gaseous BMe2(NHEt); PBE0-D3(BJ); dipole moment: 1.33 D; HOMO energy: -7.32 eV; calculated HOMO-LUMO gap: 7.10 eV; zero-point energy: 424.5 kJ/mol; standard entropy at 298 K: 381 J/(mol K); harmonic wavenumber of the strongest infrared band: 1550 cm-1
gaseous Al(C7H9O2)3 (C7H9O2 has SMILES CC(=O)C1=C([O-])CCC1), from the crystal with space group P21/c, 4 formula units per primitive cell; rev-vdW-DF2; dipole moment: 0.57 D; mean Al-O bond length: 1.902 Å
two-atom system of uncharged Rb and In in free space, lowest state identified, negative values mean the indium end is negative; scalar-relativistic r2SCAN; dipole moment (0.3 Å apart): -0.86 D; dipole moment (0.35 Å apart): -4.13 D; dipole moment (0.4 Å apart): 1.34 D; dipole moment (0.45 Å apart): -1.75 D; dipole moment (0.5 Å apart): -1.82 D; dipole moment (0.6 Å apart): -3.33 D
gaseous Si(nBu)Cl3; PBE0-D3(BJ); dipole moment: 2.35 D; HOMO energy: -8.79 eV; calculated HOMO-LUMO gap: 8.43 eV; zero-point energy: 337.2 kJ/mol; standard entropy at 298 K: 440 J/(mol K); harmonic wavenumber of the strongest infrared band: 599 cm-1
gaseous BCl2(NC4H8), NC4H8: pyrrolidino; PBE0-D3(BJ); dipole moment: 3.67 D; HOMO energy: -7.33 eV; calculated HOMO-LUMO gap: 6.98 eV; zero-point energy: 335.0 kJ/mol; standard entropy at 298 K: 378 J/(mol K); harmonic wavenumber of the strongest infrared band: 1500 cm-1
two-atom system of uncharged Mn and As in free space, lowest state identified, negative values mean the arsenic end is negative; scalar-relativistic r2SCAN; dipole moment (0.25 Å apart): -0.47 D; dipole moment (0.3 Å apart): 0.14 D; dipole moment (0.35 Å apart): 1.99 D; dipole moment (0.4 Å apart): -0.33 D; dipole moment (0.45 Å apart): -0.19 D; dipole moment (0.5 Å apart): 0.13 D
gaseous CH3CHF, name: 1-fluoroethyl radical; ωB97M-V without VV10//ωB97X-D3(BJ); dipole moment: 1.64 D
gaseous Ti(NMe2)4; PBE0-D3(BJ); dipole moment: 0.01 D; HOMO energy: -5.78 eV; calculated HOMO-LUMO gap: 5.34 eV; zero-point energy: 855.4 kJ/mol; standard entropy at 298 K: 607 J/(mol K); harmonic wavenumber of the strongest infrared band: 2964 cm-1
gaseous GaCl2(NMe2); PBE0-D3(BJ); dipole moment: 2.67 D; HOMO energy: -6.91 eV; calculated HOMO-LUMO gap: 5.74 eV; zero-point energy: 222.9 kJ/mol; standard entropy at 298 K: 392 J/(mol K); harmonic wavenumber of the strongest infrared band: 2996 cm-1
two-atom system of uncharged Cr and Kr in free space, lowest state identified, negative values mean the krypton end is negative; scalar-relativistic r2SCAN; dipole moment (0.6 Å apart): 2.73 D; dipole moment (0.7 Å apart): 2.06 D; dipole moment (0.8 Å apart): 0.49 D; dipole moment (0.9 Å apart): 0.48 D; dipole moment (1 Å apart): 0.37 D; dipole moment (1.1 Å apart): -0.19 D
gaseous toluene; ωB97M-V without VV10//ωB97X-D3(BJ); dipole moment: 0.39 D; mean static electronic polarizability: 12.4 Å³
gaseous C2F5CH=CH2, name: 3,3,4,4,4-pentafluoro-1-butene; ωB97M-V without VV10//ωB97X-D3(BJ); dipole moment: 2.51 D; mean static electronic polarizability: 8.09 Å³
gaseous Ru(C6H6), name: (benzene)ruthenium; ωB97M-V without VV10//ωB97X-D3(BJ); dipole moment: 0.61 D
an isolated pair of neutral Cr and Se atoms, lowest electronic state found, positive if the Se end is positive; scalar-relativistic r2SCAN; dipole moment (0.25 Å apart): 0.26 D; dipole moment (0.3 Å apart): 0.64 D; dipole moment (0.35 Å apart): 2.06 D; dipole moment (0.4 Å apart): -0.05 D; dipole moment (0.45 Å apart): 0.20 D; dipole moment (0.5 Å apart): 0.63 D
gaseous Ta(iBu)F4; PBE0-D3(BJ); dipole moment: 2.26 D; HOMO energy: -8.75 eV; calculated HOMO-LUMO gap: 6.59 eV; zero-point energy: 340.8 kJ/mol; standard entropy at 298 K: 467 J/(mol K); harmonic wavenumber of the strongest infrared band: 704 cm-1
gaseous Al(N(SiH3)2)(CH3)2; ωB97X-D3(BJ); dipole moment: 1.39 D
two-atom system of uncharged Na and Se in free space, lowest state identified, negative values mean the selenium end is negative; scalar-relativistic r2SCAN; dipole moment (0.2 Å apart): -0.05 D; dipole moment (0.25 Å apart): -0.80 D; dipole moment (0.3 Å apart): -0.39 D; dipole moment (0.35 Å apart): 0.29 D; dipole moment (0.4 Å apart): 0.70 D; dipole moment (0.45 Å apart): 0.75 D
gaseous [NiI2]2; PBE0-D3(BJ) (remark: a ground state's spin is unsure); dipole moment: 4.16 D; HOMO energy: -7.38 eV; calculated HOMO-LUMO gap: 3.22 eV; zero-point energy: 10.0 kJ/mol; standard entropy at 298 K: 471 J/(mol K); harmonic wavenumber of the strongest infrared band: 229 cm-1
an isolated pair of neutral Ne and K atoms, lowest electronic state found, positive if the K end is positive; scalar-relativistic r2SCAN; dipole moment (0.4 Å apart): 0.31 D; dipole moment (0.45 Å apart): 0.24 D; dipole moment (0.5 Å apart): 1.01 D; dipole moment (0.6 Å apart): 1.33 D; dipole moment (0.7 Å apart): 1.75 D; dipole moment (0.8 Å apart): 1.97 D
gaseous TaCl5(py), name: pentachloro(pyridine)tantalum; ωB97M-V without VV10//ωB97X-D3(BJ); dipole moment: 6.83 D
gaseous MoCl3(PMe3), name: trichloro(trimethylphosphine)molybdenum; ωB97M-V without VV10//ωB97X-D3(BJ) (remark: a ground state's spin is unsure); dipole moment: 6.09 D
gaseous SbOCl2, name: dichlorooxoantimony; ωB97M-V without VV10//ωB97X-D3(BJ); dipole moment: 2.67 D
gaseous Pt(CO)2; PBE0-D3(BJ); dipole moment: 0.38 D; HOMO energy: -7.29 eV; calculated HOMO-LUMO gap: 4.71 eV; zero-point energy: 41.8 kJ/mol; standard entropy at 298 K: 317 J/(mol K); harmonic wavenumber of the strongest infrared band: 2138 cm-1
gaseous Mo(NHSi(OSiH3)3)(OH)F4; ωB97X-D3(BJ); dipole moment: 6.32 D